First-principles data

HF-induced Si–Si bond scission in the silicon model cluster SiF3–SiH2F in the aqueous phase, 3 additional explicit water molecules, 1 M etchant, associative mechanism | B3LYP-D4/C-PCM (remark: this method missed its lab check) | Gibbs energy rise at 25 °C (between the two points that set ωB97M-V's barrier): 118.8 kJ/mol
amorphous-phase Ga2O3, Ga atom (bonded to 4 O; to 5 O without the defect; 2.05 Å from the defect) at an O vacancy (charge 0; the missing O was bonded to 3 Ga; nearest metals Ga at 1.5 Å, Ga at 1.6 Å, Ga at 2.1 Å, Ga at 3.2 Å and Ga at 3.4 Å) | r²SCAN (remark: such values missed their lab check; a learned potential made the glass) | quadrupole coupling C_Q of ⁷¹Ga: 25.4 MHz | field-gradient asymmetry η: 0.65
4H-SiC [P63mc], Al on Si's site next to Al on Si's site, in its lowest form at each charge | r²SCAN (remark: not checked against measurements) | lowest principal value of the elastic dipole (positive if it expands the crystal) (charge -1, Fermi level at the valence band top): 1.8 eV | middle principal value of the elastic dipole (positive if it expands the crystal) (charge -1, Fermi level at the valence band top): 12.5 eV | highest principal value of the elastic dipole (positive if it expands the crystal) (charge -1, Fermi level at the valence band top): 16.1 eV
VSi2 [P6222], Br_{i} diffusion, stable site: Br in place of Si, Si pushed out, fastest path inside the (001) plane, 1 bar partial pressure of both HBr and H2, dilute, no compound forming | r2SCAN+rVV10 + harmonic transition-state theory on rescaled r2SCAN geometries and vibrations (remark: not checked against measurements; the lowest interstitial has a host atom off its site, which may take a high barrier to reach; in the undisturbed crystal it would dissolve less, bind to vacancies much more strongly and perhaps move faster; the small cell strains the saddle, raising its energy) | log10 of the permeability in atoms/(m s) (100 °C): -121.3 | log10 of the permeability in atoms/(m s) (400 °C): -60.0 | log10 of the permeability in atoms/(m s) (800 °C): -31.5
Zr-substituted Cu(110) (one host atom replaced in the top layer) | BEEF-vdW on rescaled rev-vdW-DF2 geometries (remark: the same calculation in rev-vdW-DF2 missed its lab check on pure metals) | substitution energy (Zr taken from solid Zr, Cu returned to solid Cu): 0.62 eV | segregation energy (from the like site 3.7 Å deep, negative if this site is favored): 0.17 eV
HfB2 [P6/mmm], dissolved Al, rich limits set by the pure elements or spontaneous vacancies, ignoring other compounds | optB86b-vdW on r2SCAN geometries (remark: the same calculation in r2SCAN missed its lab check; may not be converged with the cell's size; this route is in doubt) | equilibrium activation energy of diffusion by Hf vacancies, from its most stable site (Hf-rich): 11.38 eV | equilibrium activation energy of diffusion by Hf vacancies, from its most stable site (B-rich): 6.96 eV
O/H-Ge(111) (one H atop every surface Ge, 21.7 O per nm²), A = 1.25 nm² per surface cell | RPBE//r2SCAN+rVV10 (remark: a rebuilt layer, which a real surface needn't reach; r2SCAN+rVV10 missed its lab check on level shifts) | shift of the vacuum level from the unmodified surface (against the potential deep in the slab): 1.34 eV
hydroxylated monoclinic ZrO2(-111), with 4.5 bridging OH per nm², C atom (bonded to 2 C and F, and to Zr of the surface) of intact adsorbed hexafluorobutadiene, coverage 0.75 per nm² | PBEsol ΔSCF on r2SCAN+rVV10 geometries (remark: not checked against measurements) | core-level C 1s binding-energy shift (relative to C bonded to 2 C and F in gaseous C4F6): -3.53 eV
single Hf adatom at an A step (with a square microfacet) of Pd(111) | transition-state theory on PBEsol (remark: the same calculation in r2SCAN+rVV10 missed its lab check on barriers; the adatom is metastable, as it's lower once it enters or rearranges the surface) | rate per path of hopping on the terrace (25 °C): 6.7e+10 s⁻¹
TaN [P-62m], Co_{i} diffusion | RPBE on r2SCAN geometries (remark: not checked against measurements; may not be converged with the cell's size) | solution energy at the highest saddle (against bulk Co): 7.03 eV
interstitial H in amorphous InGaZnO4 of low density (5.53 g/cm³), 168-atom sample no. 2 | HSE06 + transition-state theory with r2SCAN prefactors (remark: a learned potential made the glass; the activation energy is too high, to judge by measurements) | activation energy of the defect's diffusivity (charge +1, 100 to 400 °C): 1.21 eV | log10 of the diffusivity's Arrhenius prefactor in cm²/s (charge +1, 100 to 400 °C): -2.1
wurtzite AlN, Y_{Al}–Zn_{Al} center, lowest-energy configuration for each charge state | HSE06 (remark: not checked against measurements) | change in formation energy at a hydrostatic volume change of -1.5% (charge -1, Fermi level at the valence band top): 328 meV | change in formation energy at a hydrostatic volume change of +1.5% (charge -1, Fermi level at the valence band top): -323 meV | change in formation energy at -2% biaxial strain in the (001) plane (charge -1, Fermi level at the valence band top): 920 meV | change in formation energy at +2% biaxial strain in the (001) plane (charge -1, Fermi level at the valence band top): -963 meV | change in formation energy at -1% strain under uniaxial stress along [100] in the most favourable orientation (charge -1, Fermi level at the valence band top): 163 meV | change in formation energy at +1% strain under uniaxial stress along [100] in the most favourable orientation (charge -1, Fermi level at the valence band top): -178 meV